Simulation summary

a-InGaZnO (In:Ga:Zn = 2:1:1) with one O atom replaced by F (charge +1, as a fluoride ion, with F bonded to Zn at 2.15 Å, In at 2.27 Å, In at 2.30 Å, Zn at 2.35 Å) was studied in DFT (r2SCAN) (remark: a learned potential made the glass), where its highest harmonic frequency from a partial Hessian of the defect atoms only equals 313 cm^-1 and its Bader charge of that F equals -0.81 e. one added water molecule (whole or as two hydroxyls) in amorphous InGaZnO4 (cooled at 270 K/ps) (charge 0, as two hydroxyls, with O bonded to Zn at 2.00 Å, Zn at 2.06 Å, Ga at 2.11 Å, and O bonded to Zn at 2.06 Å, In at 2.11 Å) was studied in DFT (r2SCAN) (remark: a learned potential made the glass), where its highest harmonic frequency from a partial Hessian of the defect atoms only equals 3785 cm^-1 and its average Bader charge of those O atoms equals -1.25 e.